ordered InSb0.5As0.5 (P-4m2), pressurized to 4 GPa; AM05; cell volume per atom: 30 Å^3/atom
In2Ga5As7 (Cm), Cm order with 33% unlike pairs; DFT-PBE; formation enthalpy: -0.3 eV per atom
AgCsO (I4/mmm), (001)-plane biaxial strain: +2%, cell clamped out of plane; PET-MAD-S 1.6 (machine-learned potential); softest optical mode frequency at q = 0 (negative if unstable): 37.08 cm-1
scandium diboride (P6/mmm), with the lattice vectors of YB2; DFT-r2SCAN; density of electronic states g(E) within roughly 0.2 eV on either side of the Fermi level: 0.341 states/eV per atom; ⟨vF⟩: 5.767 10⁵ m/s
zinc-blende hafnium(IV) carbide, -1.5% uniaxial deformation along [001]; DFT-PBE; cell volume per atom: 16 Å^3/atom
VTaZrSc (Pmm2), +1.5% isotropic strain within the (001) plane; DFT-PBEsol; lattice constant a: 3.410 Å; length of lattice vector b: 4.538 Å; lattice parameter c: 4.849 Å; crystallographic density Dx: 8.147 g/cc; mean nearest-neighbor separation: 2.865 Å; minimum first-shell coordination distance d_min of V: 2.857 Å
Sn2SiGe3 (Cm); MS2; density of electronic states g(E) within roughly 0.4 eV on either side of the Fermi level: 0.088 states/eV per atom
Pd10YNa (P6/mmm), +0.8% uniaxial deformation along [0001]; DFT-PBE; density of electronic states g(E) within roughly 0.4 eV on either side of the Fermi level: 0.818 states/eV per atom
AgSb2AlSe5 (P3m1); rev-vdW-DF2; formation enthalpy: -0.3 eV per atom
CoFe2Mn (C2/m); DFT-PBEsol; total magnetic moment per atom: 2.1 Bohr magnetons per atom
GaSb3Se2Te4 (Cm); DFT-PBEsol; calculated energy band gap: 0.0 eV
KLiBi2O6 (R32); TPSS (remark: doubtful: the gap is so narrow that the bands may be inverted); orientationally averaged effective hole mass (harmonic average): 2.813 m_e
InBSb2 (P-4m2), +1% isotropic strain within the (001) plane; DFT-r2SCAN (remark: doubtful); density of electronic states g(E) within roughly 0.2 eV on either side of the Fermi level: 0.069 states/eV per atom
GaAlIn2S6 (Cm); DFT-PBE; CBM effective mass: 0.17 m_e
MnPbCl2I2, isolated sheet, strained +4.8% along both in-plane axes; MACE-MPA-0 (machine-learned potential); strain energy Es: 22.84 meV/atom; mean in-plane 2D stress (positive = tensile): 1.349 N/m
LuBaO2I (Cmcm); r2SCAN+D3(BJ); cell volume per atom: 24 Å^3/atom
CrReCo2O6 (R3); PBE+U; formation enthalpy: -1.7 eV per atom
aphthitalite (NaK3S2O8), +1.2% isotropic strain within the (10-10) plane; DFT-PBEsol; calculated energy band gap: 5.4 eV
BeCdSeTe (Pmm2); PET-OMat-S+D3(BJ) (machine-learned potential) (remark: without LO-TO splitting); highest-frequency Γ mode without LO–TO splitting: 474 cm-1
B2 CeMg (Pm-3m); PET-OMat-S (machine-learned potential); incompressibility: 28 GPa
HgCdBr2I2 (Pmm2); PET-OMAD-S+D3(BJ) (machine-learned potential) (remark: without LO-TO splitting); highest-frequency Γ mode without LO–TO splitting: 177 cm-1
MoNbO5 (Amm2); DFT-PBE; spin polarisation of the electronic states near the Fermi level: 15.56 %; largest atomic spin magnetic moment: 0.325 Bohr magnetons
ordered HgS0.8Te0.2 (I-4m2); PET-OMat-S (machine-learned potential); softest optical mode frequency at q = 0 (negative if unstable): 13.47 cm-1
ScSbTe3, isolated sheet; DFT-PBE (remark: doubtful); electron affinity (EA): 3.5 eV
VLaLiAs2 (Pmmm), (100)-plane biaxial strain: +3.6%, cell clamped out of plane; DFT-PBEsol; density of electronic states g(E) within roughly 0.2 eV on either side of the Fermi level: 0.692 states/eV per atom; spin polarisation of the electronic states near the Fermi level: 26.55 %; largest atomic spin magnetic moment: 1.866 Bohr magnetons; average of the two in-plane principal stresses (tension taken as positive): 4.751 GPa
ordered W0.5Mo0.5O3 (P4cc); DFT-PBEsol; cell volume per atom: 13 Å^3/atom
AlGaIn2Sb4 (Cm), +3% isotropic strain within the (001) plane; MACE-MPA-0 (machine-learned potential); strain energy Es: 12.23 meV/atom; average of the two in-plane principal stresses (tension taken as positive): 1.947 GPa
AlSc5N6 (R32); TPSS; cell volume per atom: 13 Å^3/atom
NiAs-type nickel monotelluride; WC; density of electronic states g(E) within roughly 0.2 eV on either side of the Fermi level: 0.622 states/eV per atom; ⟨vF⟩: 4.841 10⁵ m/s
TeMoO6 (P4/mmm); DFT-PBE; lattice constant a: 5.390 Å; lattice parameter c: 3.812 Å; crystallographic density Dx: 4.790 g/cc; mean nearest-neighbor separation: 1.901 Å
InMn2BiO6 (R3); RPBE (remark: doubtful: it includes the strain energy of another functional's geometry); formation enthalpy: -1.4 eV per atom
RuCo (Pm-3m); DFT-r2SCAN (remark: doubtful); cell volume per atom: 13 Å^3/atom